First-principles data

adsorbed Hf monomer at a type-B step (triangular microfacet) on Cu(111) | transition-state theory on RPBE with r2SCAN+rVV10's prefactor (remark: the same calculation in r2SCAN+rVV10 missed its lab check on barriers; the adatom is metastable, as it's lower once it enters or rearranges the surface; the prefactor is assumed, and may be tenfold off; only a scale, as the barrier is under 3 kT) | per-path rate constant for interlayer exchange down the step at 25 °C 2.7e+11 s⁻¹ | per-path rate constant for interlayer exchange down the step at 100 °C 3.9e+11 s⁻¹ | per-path rate constant for interlayer exchange down the step at 250 °C 5.8e+11 s⁻¹ | per-path rate constant for interlayer exchange down the step at 400 °C 7.3e+11 s⁻¹
single Mn adatom at a square-microfacet (A-type) step on the Mg(0001) surface | transition-state theory on r2SCAN+rVV10 (remark: this method missed its lab check on barriers; the adatom is metastable, as it's lower once it enters or rearranges the surface; the prefactor is assumed, and may be tenfold off; only a scale, as the barrier is under 3 kT) | per-path rate constant for interlayer exchange down the step at 25 °C 7.9e+11 s⁻¹ | per-path rate constant for interlayer exchange down the step at 100 °C 8.7e+11 s⁻¹ | per-path rate constant for interlayer exchange down the step at 250 °C 9.7e+11 s⁻¹ | per-path rate constant for interlayer exchange down the step at 400 °C 1e+12 s⁻¹
a single Fe adatom at a close-packed step of Au(100) | transition-state theory on r2SCAN+rVV10 (remark: this method missed its lab check on barriers; the prefactor is assumed, and may be tenfold off) | per-path rate constant for interlayer exchange down the step at 25 °C 1.6e+08 s⁻¹ | per-path rate constant for interlayer exchange down the step at 100 °C 1.2e+09 s⁻¹ | per-path rate constant for interlayer exchange down the step at 250 °C 1.3e+10 s⁻¹ | per-path rate constant for interlayer exchange down the step at 400 °C 5e+10 s⁻¹
a single Rh adatom at a B step (with a triangular microfacet), with In in every second site of its edge, of Rh(111) | transition-state theory on r2SCAN+rVV10 with PBEsol's prefactor (remark: this method missed its lab check on barriers; the adatom is metastable, as it's lower once it enters or rearranges the surface; the slab's magnetism may be an artefact; the added element's arrangement is assumed; the prefactor is assumed, and may be tenfold off) | per-path rate constant for interlayer exchange down the step at 25 °C 3.4e+08 s⁻¹ | per-path rate constant for interlayer exchange down the step at 100 °C 2e+09 s⁻¹ | per-path rate constant for interlayer exchange down the step at 250 °C 1.5e+10 s⁻¹
Sb/Al(100), single adatom at a close-packed step | transition-state theory on PBEsol with r2SCAN+rVV10's prefactor (remark: the same calculation in r2SCAN+rVV10 missed its lab check on barriers; the prefactor is assumed, and may be tenfold off) | per-path rate constant for interlayer exchange down the step at 25 °C 2.4e-06 s⁻¹ | per-path rate constant for interlayer exchange down the step at 100 °C 0.0093 s⁻¹ | per-path rate constant for interlayer exchange down the step at 250 °C 120 s⁻¹ | per-path rate constant for interlayer exchange down the step at 400 °C 22000 s⁻¹
adsorbed Nb monomer at a type-B step (triangular microfacet) on Ir(111) | transition-state theory on PBEsol with r2SCAN+rVV10's prefactor (remark: the same calculation in r2SCAN+rVV10 missed its lab check on barriers; the prefactor is assumed, and may be tenfold off) | per-path rate constant for interlayer exchange down the step at 25 °C 11000 s⁻¹ | per-path rate constant for interlayer exchange down the step at 100 °C 530000 s⁻¹ | per-path rate constant for interlayer exchange down the step at 250 °C 4.6e+07 s⁻¹ | per-path rate constant for interlayer exchange down the step at 400 °C 5.5e+08 s⁻¹
Sn/Ag(100), single adatom at a close-packed step | transition-state theory on r2SCAN+rVV10 (remark: this method missed its lab check on barriers; the prefactor is assumed, and may be tenfold off) | per-path rate constant for interlayer exchange down the step at 25 °C 3.4e+06 s⁻¹ | per-path rate constant for interlayer exchange down the step at 100 °C 5e+07 s⁻¹ | per-path rate constant for interlayer exchange down the step at 250 °C 1.1e+09 s⁻¹ | per-path rate constant for interlayer exchange down the step at 400 °C 5.9e+09 s⁻¹
adsorbed Pt monomer at a type-B step (triangular microfacet) on Pd(111) | transition-state theory on r2SCAN+rVV10 with PBEsol's prefactor (remark: this method missed its lab check on barriers; the adatom is metastable, as it's lower once it enters or rearranges the surface; the slab's magnetism may be an artefact; the prefactor is assumed, and may be tenfold off; only a scale, as the barrier is under 3 kT) | per-path rate constant for interlayer exchange down the step at 400 °C 1.2e+11 s⁻¹
a single Ti adatom at an A step (with a square microfacet) of Zr(0001) | transition-state theory on r2SCAN+rVV10 with PBEsol's prefactor (remark: this method missed its lab check on barriers; functionals disagree on its spin; the slab's magnetism may be an artefact; the prefactor is assumed, and may be tenfold off) | per-path rate constant for interlayer exchange down the step at 25 °C 58000 s⁻¹ | per-path rate constant for interlayer exchange down the step at 100 °C 2.2e+06 s⁻¹ | per-path rate constant for interlayer exchange down the step at 250 °C 1.4e+08 s⁻¹ | per-path rate constant for interlayer exchange down the step at 400 °C 1.4e+09 s⁻¹
a single Ti adatom at a B step (with a triangular microfacet) of Ti(0001) | transition-state theory on PBEsol (remark: the same calculation in r2SCAN+rVV10 missed its lab check on barriers; functionals disagree on its spin; the prefactor is assumed, and may be tenfold off) | per-path rate constant for interlayer exchange down the step at 25 °C 2.4e+06 s⁻¹ | per-path rate constant for interlayer exchange down the step at 100 °C 3.4e+07 s⁻¹ | per-path rate constant for interlayer exchange down the step at 250 °C 7.1e+08 s⁻¹ | per-path rate constant for interlayer exchange down the step at 400 °C 3.9e+09 s⁻¹
Sb/W(110), single adatom at a close-packed step | transition-state theory on r2SCAN+rVV10 (remark: this method missed its lab check on barriers; the slab's magnetism may be an artefact; the prefactor is assumed, and may be tenfold off) | per-path rate constant for interlayer exchange down the step at 25 °C 4e-17 s⁻¹ | per-path rate constant for interlayer exchange down the step at 100 °C 2.4e-11 s⁻¹ | per-path rate constant for interlayer exchange down the step at 250 °C 8.8e-05 s⁻¹ | per-path rate constant for interlayer exchange down the step at 400 °C 0.39 s⁻¹
single Pt adatom at a step running parallel to the close-packed rows of Pt(100) | transition-state theory on r2SCAN+rVV10 (remark: this method missed its lab check on barriers; the program warned about an electronic state; the prefactor is assumed, and may be tenfold off) | per-path rate constant for interlayer exchange down the step at 25 °C 0.00023 s⁻¹ | per-path rate constant for interlayer exchange down the step at 100 °C 0.37 s⁻¹ | per-path rate constant for interlayer exchange down the step at 250 °C 1700 s⁻¹ | per-path rate constant for interlayer exchange down the step at 400 °C 180000 s⁻¹